Computed values

tetragonal TlNa2AgO2 (space group I4/mmm) by DFT-r2SCAN -> density of states within about 0.2 eV of the Fermi level 0.032 states/eV per atom
SrPt2P2 (space group I4/mmm) by mBEEF -> density of states within about 0.2 eV of the Fermi level 0.374 states/eV per atom
trigonal Mo2ZrS3Te3 (space group P3m1) by SCAN (remark: doubtful) -> density of states within about 0.2 eV of the Fermi level 0.345 states/eV per atom
orthorhombic W2Mo (space group Cmcm), +2.4% (001) biaxial strain by TM -> density of states within about 0.2 eV of the Fermi level 0.481 states/eV per atom
ZrTiPd2 (space group P4/mmm), -1.5% biaxial strain in the (001) plane by DFT (LDA) -> density of states within about 0.2 eV of the Fermi level 0.979 states/eV per atom, mean Fermi velocity 3.556 10⁵ m/s
cubic In3GaO (space group Pm-3m) by PBEsol+SOC -> density of states within about 0.2 eV of the Fermi level 0.573 states/eV per atom
tetragonal Mo2IrGe2 (space group P4/mbm), cell parameters taken from Ti2IrGe2 by DFT-PBEsol -> density of states within about 0.2 eV of the Fermi level 0.963 states/eV per atom
TiPtTe4 (space group P2/m), at 1 GPa by DFT (LDA) -> density of states within about 0.2 eV of the Fermi level 0.634 states/eV per atom
monoclinic TaWV2C4 (space group C2/m), cell parameters taken from ZrWV2C4 by DFT (LDA) (remark: doubtful: the average over energy may be far from the value at the Fermi level itself, and can even change the other way) -> density of states within about 0.2 eV of the Fermi level 0.466 states/eV per atom
Zr2S3Se (space group Fmm2), at 8 GPa by vdW-DF -> density of states within about 0.2 eV of the Fermi level 0.424 states/eV per atom
trigonal W2ZrS5Te (space group P3m1) by DFT (LDA) -> density of states within about 0.2 eV of the Fermi level 0.227 states/eV per atom
hexagonal YIrAl (space group P-62m), cell parameters taken from UIrAl by PBEsol+SOC -> density of states within about 0.2 eV of the Fermi level 0.725 states/eV per atom
tetragonal BaCuAg2In (space group I4mm) by BEEF-vdW -> density of states within about 0.2 eV of the Fermi level 0.482 states/eV per atom
cubic HfMnRhCo (space group F-43m) by WC -> density of states within about 0.2 eV of the Fermi level 0.507 states/eV per atom, mean Fermi velocity 3.220 10⁵ m/s, spin polarisation near the Fermi level 16.34 %, largest spin moment on one atom 3.514 μB
Sc4SnC2Se (space group P-6m2) by rSCAN -> density of states within about 0.2 eV of the Fermi level 0.203 states/eV per atom
orthorhombic CoB (space group Pnma), +4.5% [100]/[010] shear strain by optB88-vdW (remark: doubtful: the average over energy may be far from the value at the Fermi level itself, and can even change the other way) -> density of states within about 0.2 eV of the Fermi level 0.197 states/eV per atom
tetragonal WCo2Zn (space group P4/mmm), -1.6% (001) biaxial strain by DFT-PBEsol -> density of states within about 0.2 eV of the Fermi level 0.747 states/eV per atom, mean Fermi velocity 3.853 10⁵ m/s, energy relative to the unstrained cell 6.119 meV/atom, mean in-plane stress, positive in tension -5.044 GPa
cubic Cd3SbBr3 (space group Pm-3m), -1.2% (111) biaxial strain by DFT-PBEsol -> density of states within about 0.2 eV of the Fermi level 0.173 states/eV per atom, energy relative to the unstrained cell 1.599 meV/atom, mean in-plane stress, positive in tension -0.703 GPa
orthorhombic SrCo2Ga5 (space group Immm) by DFT (LDA) -> density of states within about 0.2 eV of the Fermi level 0.581 states/eV per atom
orthorhombic Fe2Rh3Pt2Ni (space group Pmm2), cell parameters taken from Fe2Co3Pt2Ni by DFT (LDA) (remark: doubtful) -> density of states within about 0.2 eV of the Fermi level 1.464 states/eV per atom
TiPt2S2Se4 (space group P-3m1) by rev-vdW-DF2 -> density of states within about 0.2 eV of the Fermi level 0.362 states/eV per atom
tetragonal CoCu (space group P4/nmm), P = 10 GPa by WC -> density of states within about 0.2 eV of the Fermi level 0.977 states/eV per atom, mean Fermi velocity 3.041 10⁵ m/s, spin polarisation near the Fermi level -63.53 %, largest spin moment on one atom 1.506 μB
Zr2Si2CGe3 (space group Cmm2) by DFT (LDA) -> density of states within about 0.2 eV of the Fermi level 0.446 states/eV per atom
Nb2MnIn (space group P4/mmm) by WC -> density of states within about 0.2 eV of the Fermi level 0.759 states/eV per atom, mean Fermi velocity 3.412 10⁵ m/s
tetragonal Ti5Ir (space group P4/mmm) by DFT-PBEsol -> density of states within about 0.2 eV of the Fermi level 1.267 states/eV per atom
tetragonal HfTaZr2Ge2 (space group P4mm) by DFT-PBEsol -> density of states within about 0.2 eV of the Fermi level 0.642 states/eV per atom, shear modulus (Hill average) 53.59 GPa, Young's modulus (Hill average) 143.0 GPa, elastic constant C11 184.9 GPa, elastic constant C12 145.4 GPa, elastic constant C13 81.99 GPa
TiCuGa2 (space group Cmcm) by DFT-r2SCAN -> density of states within about 0.2 eV of the Fermi level 0.592 states/eV per atom, shear modulus (Hill average) 54.20 GPa, Young's modulus (Hill average) 142.3 GPa, Poisson's ratio (Hill average) 0.312, longitudinal speed of sound in a polycrystal 5.291 km/s, transverse speed of sound in a polycrystal 2.764 km/s
tetragonal Ir2PbB2 (space group I4/mmm) by DFT-PBEsol (remark: doubtful) -> density of states within about 0.2 eV of the Fermi level 0.490 states/eV per atom
trigonal V2ReS4Se2 (space group P3m1), cell parameters taken from Ta2ReS4Se2 by r2SCAN+D3(BJ) -> density of states within about 0.2 eV of the Fermi level 0.393 states/eV per atom, spin polarisation near the Fermi level 85.95 %, largest spin moment on one atom 1.238 μB
hexagonal Ti3Pd2PtIn3 (space group P-62m) by v2-sregTM -> density of states within about 0.2 eV of the Fermi level 0.523 states/eV per atom, spin polarisation near the Fermi level 7.96 %, largest spin moment on one atom 0.423 μB
orthorhombic TiRuNi3Al3 (space group Amm2) by PBEsol+SOC -> density of states within about 0.2 eV of the Fermi level 0.623 states/eV per atom
monoclinic TiRh2Al5 (space group Cm), -1.6% axial strain in the [001] direction by DFT (LDA) -> density of states within about 0.2 eV of the Fermi level 0.525 states/eV per atom